First-principles data

Task: estimate the DFT code (LDA) result for the Ca/H/3-layer ZnS/GaP(110) heterostructure.
Answer: Schottky barrier height for electrons 0.921 eV and midgap state density (log10) 12.31 per eV and cm²

Q: What does our DFT code (PBE) give for Ti on 3-plane MgS on InP(110)?
A: The Schottky barrier height for electrons is 0.498 eV, the midgap state density (log10) is 12.36 per eV and cm² and the W_sep is 1.18 J/m².

Q: What does VASP (PBE) give for NiSi2 on Si, type B, 1/3 Al in plane 1, doped to 3 × 10²⁰ cm⁻³?
A: The Schottky barrier height for electrons is 0.479 eV, the Fermi-level depth (in the slab's own bands) is 0.00 eV and the log10 specific contact resistivity, p-type is -9.07 Ω cm².

Task: estimate the DFT code (PBE) result for the Sc-first Y3Si5/Si interface with 1/3 Ga in plane 1 and a doping concentration of 2 × 10²⁰ cm⁻³.
Answer: Schottky barrier height for electrons 0.253 eV, W_sep 2.64 J/m², Fermi-level depth (in the slab's own bands) 0.00 eV and log10 specific contact resistivity, p-type -8.57 Ω cm²

Task: estimate the DFT code (PBE) result for Ca on 3-plane BeTe on Si(110).
Answer: Schottky barrier height for electrons 0.489 eV, midgap state density (log10) 13.11 per eV and cm² and W_sep 1.15 J/m²

Task: estimate the DFT code (r2SCAN) result for the Ti/3-layer AlP/Si(110) heterostructure.
Answer: Schottky barrier height for electrons 1.24 eV

Task: estimate the PBEsol interface lineup with HSE06 bulk band edges including spin-orbit coupling result for type-B CoSi2 on silicon doped at 2 × 10²⁰ cm⁻³ with boron occupying 1/3 of the sites in plane 0.
Answer: Schottky barrier height for electrons 0.768 eV

Task: estimate the PBEsol interface lineup with HSE06 bulk band edges including spin-orbit coupling result for Sc3Si5/Si (1/3 In in plane 1, doping 3 × 10²⁰ cm⁻³).
Answer: Schottky barrier height for electrons 0.568 eV